Within r2SCAN, an O atom (bonded to 3 In and 1 Zn; 3.39 Å from the defect) at interstitial H (charge -1; as H on metal; nearest metals Zn at 1.7 Å, In at 1.8 Å, Ga at 2.9 Å, Zn at 3.0 Å and In at 3.2 Å) in non-crystalline InGaZnO₄ (remark: not checked against measurements; a learned potential made the glass; usually not the lowest form at this charge; includes a lasting rearrangement of the glass; without the cell's charged background, about 0.2 eV higher per unit of positive charge; with the core hole its sign may differ) is found to have an initial-state O 1s binding-energy shift (relative to its element's mean in the defect-free film) of 0.08 eV and an initial-state O 1s binding-energy shift (relative to the same atom without the defect) of 0.11 eV.